Calculated properties

crystal  space group  case  theory  result
Sn2Ti3O10  Cmm2  (100) slab, 5 O termination above Ti6Sn4O10, from the bulk band edges  DFT (r2SCAN)  ionization potential 7.81 eV
Y4GeO8  Pnma  N on O's site, site 4c at 0.4 0.25 0.31  hybrid DFT (HSE06)  transition level above valence band (+3/+2) 0.84 eV; transition level below conduction band (+3/+2) 4.16 eV; transition level above valence band (+2/+1) 0.96 eV; transition level below conduction band (+2/+1) 4.05 eV; transition level above valence band (+1/-1) 1.65 eV; transition level below conduction band (+1/-1) 3.35 eV
Be2SrN2  I4/mcm  N self-interstitial  r2SCAN with HSE06 band edges  transition level above valence band (+1/0) 0.84 eV; transition level below conduction band (+1/0) 2.23 eV; transition level above valence band (0/-1) 1.53 eV; transition level below conduction band (0/-1) 1.53 eV
AlTl2F5  Cmcm  (100) slab, half a layer of Tl termination above F, from the bulk band edges  hybrid DFT (HSE06)  electron affinity 1.73 eV